| Formula | Case | Functional | Remark | Result |
|---|---|---|---|---|
| Mn in place of one Ru atom 2.3 Å below the stepped Ru(10-15) surface | - | RPBE on rescaled rev-vdW-DF2 geometries | the same calculation in rev-vdW-DF2 missed its lab check on pure metals; its moment differs between functionals, so its structure may too | substitution energy (Mn taken from a free Mn atom, Ru returned to solid Ru) -3.46 eV; segregation energy (from the like site 3.9 Å deep, negative if this site is favored) -0.22 eV |
| Pt substituted at the Ru position in non-crystalline Ru50Ta50 | mean over sites | PBEsol on r2SCAN geometries | not checked against measurements; a learned potential made the glass; only 2 sites gave a value | substitution energy (against bulk Pt and bulk Ru) -0.76 eV |
| Sc_Al defect 4.1 Å beneath the Al/Co-terminated (110) surface of CoAl | - | RPBE on rescaled rev-vdW-DF2 geometries | the same calculation in rev-vdW-DF2 missed its lab check on pure metals | substitution energy (Sc taken from solid Sc, Al returned to solid Al) 0.75 eV |
| substitutional Sb replacing one Si atom at a depth of 2.7 Å beneath the Si-terminated hexagonal MoSi2(10-11) surface | - | RPBE on rescaled rev-vdW-DF2 geometries | the same calculation in rev-vdW-DF2 missed its lab check on pure metals | substitution energy (Sb taken from gaseous SbH3 minus 3/2 H2, Si returned to solid Si) 0.95 eV; segregation energy (from the like site 4.5 Å deep, negative if this site is favored) -0.24 eV |
| substitutional Zn at the Ti site 5.1 Å below the Si/Ti-terminated TiSi(210) surface | axes b < c < a | r2SCAN+rVV10 on rescaled rev-vdW-DF2 geometries | the same calculation in rev-vdW-DF2 missed its lab check on pure metals | substitution energy (Zn taken from solid Zn, Ti returned to solid Ti) 3.36 eV |
| Si/Ti-terminated (131) surface of C54-structured TiSi2 containing one Rh-on-Si point defect at a depth of 0.5 Å | axes a < b < c | rev-vdW-DF2 | this method missed its lab check on pure metals; metastable, as a structure with a displaced host atom lies lower | substitution energy (Rh taken from solid Rh, Si returned to solid Si) -0.09 eV; segregation energy (from the like site 4.6 Å deep, negative if this site is favored) -1.07 eV |
| Mg_Si defect 5.1 Å beneath the Si/Ti-terminated (0001) surface of Ti5Si3 | - | BEEF-vdW on rescaled rev-vdW-DF2 geometries | the same calculation in rev-vdW-DF2 missed its lab check on pure metals; run without spin, though it may be magnetic | substitution energy (Mg taken from solid Mg, Si returned to solid Si) 3.41 eV |
| single Zr_Rh defect on a site 4.5 Å under the stepped (211) surface of Rh | - | BEEF-vdW on rescaled rev-vdW-DF2 geometries | the same calculation in rev-vdW-DF2 missed its lab check on pure metals | substitution energy (Zr taken from solid Zr, Rh returned to solid Rh) -2.03 eV |
| single Ag_Ti substitution 0.2 Å below the (100) surface of TiN | Ag relaxes off the site | RPBE on rescaled rev-vdW-DF2 geometries | the same calculation in rev-vdW-DF2 missed its lab check on pure metals | substitution energy (Ag taken from solid Ag, Ti returned to solid Ti) 4.32 eV; segregation energy (from the like site 4.2 Å deep, negative if this site is favored) -2.21 eV |
| one Nb-for-Si substitution 4.5 Å deep in IrSi(011) with Si termination | axes b < a < c | rev-vdW-DF2 | this method missed its lab check on pure metals; a whole plane shifted sideways, so it may depend on the slab's size | substitution energy (Nb taken from solid Nb, Si returned to solid Si) 1.09 eV |
| Li substituted at the Nb position in non-crystalline Ni60Nb40 | mean over sites | RPBE on r2SCAN geometries | not checked against measurements; a learned potential made the glass; only 2 sites gave a value | substitution energy (against bulk Li and bulk Nb) 0.75 eV |
| Ag substituted for one Ta atom 0.9 Å beneath the N-terminated (10-11) surface of ε-TaN | - | rev-vdW-DF2 | this method missed its lab check on pure metals; a host atom moved far off its site | substitution energy (Ag taken from solid Ag, Ta returned to solid Ta) 2.69 eV; segregation energy (from the like site 3.3 Å deep, negative if this site is favored) -2.03 eV |